Calculations on Gd5Te7 (C2/m, no. 12) with r2SCAN meta-GGA (remark: without scattering by electrons or spins; metallic, and in good metals electrons carry most of the heat; the lattice part leaves out scattering by electrons, so may be too high) yield an aa component of the lattice thermal conductivity tensor at 300 K (BTE with r2SCAN force constants) of 1.28 W/m·K, a κL along b at 300 K (r2SCAN, phonon BTE) of 1.75 W/m·K, a phonon thermal conductivity along the c axis at 300 K from r2SCAN Boltzmann transport calculations of 1.10 W/m·K, an isotope-pure κph at T = 300 K, averaged over directions (BTE, r2SCAN) of 1.36 W/m·K and a maximum directional lattice thermal conductivity at 300 K from the Boltzmann transport equation with r2SCAN of 1.75 W/m·K.

Calculations on FeTi2O2(PO4)2 (P2_1/c, no. 14) with r2SCAN+U yield a computed Eg of 1.99 eV.

Calculations on CuZn2InSe4 (I-42m, no. 121) with HSE06 hybrid DFT yield a computed minimum direct band gap of 1.44 eV.

With HSE06 hybrid DFT, we obtain for Ag3Hg2In3Te8 (P-4, no. 81) (temperature: 300) a κL along c at 300 K (HSE06, phonon BTE) of 1.27 W/m·K.